First-principles data

bixbyite In2O3 (space group Ia-3, No. 206), Zr_{In}-Mg_{In}, charge +1, spin 1/2, on the In site with 6 O at a mean 2.18 Å and the In site with 6 O at a mean 2.19 Å, about C1 symmetry, nucleus: In with 6 O at 2.13 to 2.19 Å, 2.19 Å from the atom with the most spin
functional: HSE06
e²Qq/h of ¹¹⁵In: -93.1 MHz
EFG asymmetry parameter η: 0.22
local spin population from Voronoi analysis: -0.010 electrons
s-orbital spin population in the atom's PAW sphere: -0.006 electrons
net p-electron spin within the atom's projector augmented-wave sphere: -0.007 electrons
integrated d spin density inside the atomic PAW sphere: 0.001 electrons